Simulation summary

Within DFT (r2SCAN), ordered B-for-Ga substitution (1 per 8 Ga sites) in GaN [P63mc] (wurtzite, charge-neutral Ga7BN8 supercell, space group P3m1, uniaxial tension along [0001], other stress components relaxed) is found to have a bond distance r_B–N (bond with the largest elongation, ε_tensile = 0%) of 1.603 angstrom, a bond distance r_B–N (bond with the largest elongation, ε_tensile = 1%) of 1.618 angstrom, a bond distance r_B–N (bond with the largest elongation, ε_tensile = 2.5%) of 1.645 angstrom, a bond distance r_B–N (bond with the largest elongation, ε_tensile = 5%) of 1.700 angstrom, a bond distance r_B–N (bond with the largest elongation, ε_tensile = 6.2%) of 1.757 angstrom and a bond distance r_B–N (bond with the largest elongation, ε_tensile = 7.5%) of 1.818 angstrom.

Cr in solid solution in TiB2 [P6/mmm] (chemical-potential range limited by precipitation of the pure elements or by vacancies forming spontaneously, without other compounds as competing phases) was studied in PBEsol on r2SCAN geometries (remark: not checked against measurements; may not be converged with the cell's size; this route is in doubt), where its Q_int (equilibrium, Ti-rich, from the most stable site) equals 7.32 eV and its Q_int (equilibrium, B-rich, from the most stable site) equals 10.71 eV.

Randomly distributed substitutional Sc on Al sites in AlSc2 [P63/mmc] (c = 5.9/100 per lattice site, or 18% relative to Al sites only, static ions, directional average) was studied in r2SCAN + Kubo-Greenwood on PBEsol geometries, where its electrical resistivity in the T → 0 limit equals 168 micro-ohm cm and its ρ_res/c (c = defect concentration) equals 29 μΩ cm per % of sites.

Within ωB97M-V//r2SCAN+rVV10, the reaction O-Ti(OiPr)3* + H2O → O-Ti(OH)(OiPr)2* + iPrOH (co-reactant's ligand exchange; following O-H* + Ti(OiPr)4 → O-Ti(OiPr)3* + iPrOH; the grafted Ti is bonded to two O of the surface) on hydroxylated m-HfO2(-111), OH_t = 2.3 nm⁻² and OH_br = 2.3 nm⁻² (t = terminal, br = bridging) (surface supercell of 1.31 nm²) (remark: r2SCAN+rVV10 missed its lab check on barriers; the barrier may be largely the molecule's release from another site) is found to have a surface reaction barrier from the adsorbed reactant, E_act of 1.68 eV, an apparent activation energy (TS relative to the separated reactants) of 0.40 eV and a ΔE‡_rev (adsorbed products) of 0.19 eV.